Calculated properties

PET-OMat-S (machine-learned potential) run on orthorhombic CdZn2Te3 (space group C2221) finished: lowest optical phonon frequency at Γ (imaginary shown as negative) = 38.64 cm^-1, lattice thermal conductivity at 300 K, averaged over x, y and z = 5.211 W/mK, Tr(κ_L)/3 at 300 K with zero isotopic mass variance = 5.314 W/mK
DFT (PBEsol) run on Sr2Rh (space group Fm-3m) finished: lowest optical phonon frequency at Γ (imaginary shown as negative) = 102.8 cm^-1
DFT (PBEsol) run on trigonal GaAlNP (space group P3m1), under 1.5 GPa finished: lowest optical phonon frequency at Γ (imaginary shown as negative) = 107.8 cm^-1
MACE-MPA-0 (machine-learned potential) run on Mg4InGaBi2N8 (space group Pm) finished: lowest optical phonon frequency at Γ (imaginary shown as negative) = 67.72 cm^-1
r2SCAN meta-GGA run on monoclinic Y3AlGeO8 (space group Cm) finished: lowest optical phonon frequency at Γ (imaginary shown as negative) = -124.0 cm^-1, mean clamped-ion dielectric constant = 3.743, isotropically averaged refractive index n(λ → ∞) = 1.935
DFT (PBEsol) run on NaNO2 (space group Imm2), at 2.5 GPa finished: lowest optical phonon frequency at Γ (imaginary shown as negative) = 151.3 cm^-1
DFT (PBEsol) run on SnSi2 (space group I-4m2), at 6 GPa finished: lowest optical phonon frequency at Γ (imaginary shown as negative) = 49.91 cm^-1, lattice thermal conductivity at 300 K, averaged over x, y and z = 28.60 W/mK, phonon thermal conductivity κ_ph in the plane normal to c at 300 K = 32.49 W/mK, Tr(κ_L)/3 at 300 K with zero isotopic mass variance = 31.07 W/mK
DFT (PBEsol) run on monoclinic Fr6H2BrCl3 (space group Cm), (100) biaxial strain, ε = -3% finished: lowest optical phonon frequency at Γ (imaginary shown as negative) = 21.05 cm^-1, mean clamped-ion dielectric constant = 2.960, isotropically averaged refractive index n(λ → ∞) = 1.720
DFT (PBEsol) run on Cd2ZnSSe2 (space group P3m1) finished: lowest optical phonon frequency at Γ (imaginary shown as negative) = 23.51 cm^-1
PET-OMAD-S (machine-learned potential) run on YZnGa (space group P63mc), at 12 GPa finished: lowest optical phonon frequency at Γ (imaginary shown as negative) = 133.8 cm^-1
DFT (PBEsol) run on TaNi2Pb (space group Fm-3m) finished: lowest optical phonon frequency at Γ (imaginary shown as negative) = 110.0 cm^-1
PET-MAD-S 1.6 (machine-learned potential) run on TaNi2Al (space group Fm-3m), +0.5% biaxial strain in the (001) plane finished: lowest optical phonon frequency at Γ (imaginary shown as negative) = 118.3 cm^-1
DFT (PBEsol) run on monoclinic In2GaP2Bi (space group Cm) finished: lowest optical phonon frequency at Γ (imaginary shown as negative) = 22.90 cm^-1
rVV10 run on orthorhombic SnTe (space group Pnma) finished: lowest optical phonon frequency at Γ (imaginary shown as negative) = 14.14 cm^-1
SevenNet-0+D3(BJ) (machine-learned potential) run on monoclinic SiSSe (space group C2/m) finished: lowest optical phonon frequency at Γ (imaginary shown as negative) = 64.39 cm^-1
PET-OMat-S (machine-learned potential) run on SrNiCuAl (space group R3m) finished: lowest optical phonon frequency at Γ (imaginary shown as negative) = 79.75 cm^-1
DFT (PBEsol) run on tetragonal KCuCl2 (space group I-42d), (001) biaxial strain, ε = +1.5% finished: lowest optical phonon frequency at Γ (imaginary shown as negative) = 55.46 cm^-1, mean clamped-ion dielectric constant = 3.486, isotropically averaged refractive index n(λ → ∞) = 1.867
DFT-LDA run on cubic MnFe2Al (space group Fm-3m), keeping the MnFe2Ga lattice finished: lowest optical phonon frequency at Γ (imaginary shown as negative) = 238.8 cm^-1
HSE06 hybrid DFT run on Ir2InCd (space group P4/mmm) finished: lowest optical phonon frequency at Γ (imaginary shown as negative) = 108.7 cm^-1
PET-OMat-S (machine-learned potential) run on trigonal ordered MgS0.5Te0.5 (space group P3m1), uniaxial [0001] strain of -2% finished: lowest optical phonon frequency at Γ (imaginary shown as negative) = 29.80 cm^-1
HSE06 hybrid DFT run on BaNi2Cd (space group R-3m), on the lattice of BaRh2Cd finished: lowest optical phonon frequency at Γ (imaginary shown as negative) = 44.71 cm^-1
DFT (PBEsol) run on A15 V3Au, (001) biaxial strain, ε = +2.4% finished: lowest optical phonon frequency at Γ (imaginary shown as negative) = 68.66 cm^-1
r2SCAN meta-GGA run on Ni3ZnC (space group Pm-3m), +1.6% biaxial strain in the (001) plane finished: lowest optical phonon frequency at Γ (imaginary shown as negative) = 138.8 cm^-1
HSE06 hybrid DFT run on cubic MgScRhSn (space group F-43m) finished: lowest optical phonon frequency at Γ (imaginary shown as negative) = 37.56 cm^-1
r2SCAN meta-GGA run on In3Al2P3As2 (space group R3m) finished: lowest optical phonon frequency at Γ (imaginary shown as negative) = 39.18 cm^-1
PBEsol+D3(BJ) run on trigonal Ba2MgO3 (space group P-3m1) finished: lowest optical phonon frequency at Γ (imaginary shown as negative) = 68.29 cm^-1
DFT (PBEsol) run on In4B2As3Sb3 (space group P3m1) finished: lowest optical phonon frequency at Γ (imaginary shown as negative) = 20.82 cm^-1
r2SCAN meta-GGA run on monoclinic ordered Sn0.75Ge0.25Se (space group Cm), under 0.5 GPa finished: lowest optical phonon frequency at Γ (imaginary shown as negative) = 18.90 cm^-1
HSE06 hybrid DFT run on T′-phase La2CuO4, -2.25% biaxial strain in (100), no Poisson relaxation finished: lowest optical phonon frequency at Γ (imaginary shown as negative) = 134.0 cm^-1
N12 run on tetragonal AgPbSeF (space group P4/nmm) finished: lowest optical phonon frequency at Γ (imaginary shown as negative) = 38.90 cm^-1, mean clamped-ion dielectric constant = 9.988, isotropically averaged refractive index n(λ → ∞) = 3.160
r2SCAN meta-GGA run on tetragonal Rb2NbSeCl5 (space group I4mm) finished: lowest optical phonon frequency at Γ (imaginary shown as negative) = 13.97 cm^-1, mean clamped-ion dielectric constant = 3.359, isotropically averaged refractive index n(λ → ∞) = 1.833
SevenNet-l3i5 (machine-learned potential) run on rhombohedral La2InFeO6 (space group R-3), keeping the La2GaFeO6 lattice finished: lowest optical phonon frequency at Γ (imaginary shown as negative) = -39.30 cm^-1